DFT results

compound  symmetry  method  RPBE adsorption energy of O [eV]  CO adsorption energy (RPBE) [eV]  O adsorption energy minus CO adsorption energy (RPBE) [eV]
(0001) rhombohedral Pt3Se4 surface  R-3m  RPBE  2.10  -0.01  2.12